SiO2-covered Si(001) (model #2), O atom (bonded to 2 Si at 1.62 to 1.64 Å with an angle of 144°; 3.5 Å from the defect's centre; 2.8 Å into the Si from the interface) at a regular Si-Si bond with added H (charge 0; spin moment 1 μB; 1.8 Å into the Si from the interface) in a stack by HSE06 ΔSCF (remark: atoms' shifts narrowly missed their lab check; one small model of the interface; the mean of any spin-split line; atoms move off their sites; the passivant doesn't stay bonded at the defect; the named bond stays whole, and another breaks; includes this model's interface dipole) -> O 1s core-level shift with respect to the mean binding energy in the interior of a-SiO2 without the defect -1.61 eV
Ir(111), with a quarter layer of O in fcc hollows (2×2), O atom (bonded to H and C, and to Ir of the surface; donating an H bond to O) of intact adsorbed acetylacetone (enol), coverage 0.98 per nm² by r²SCAN ΔSCF on r²SCAN+rVV10 geometries (remark: not checked against measurements; a bond of the surface opens) -> core-level O 1s binding-energy shift (relative to O bonded to H and C in gaseous Hacac, after adding the adsorbate-free surface's work function) -1.52 eV, initial-state part of the O 1s shift (relative to O bonded to H and C in gaseous Hacac, after adding the adsorbate-free surface's work function) 1.47 eV, final-state (screening) part of the O 1s shift (relative to O bonded to H and C in gaseous Hacac, after adding the adsorbate-free surface's work function) -2.99 eV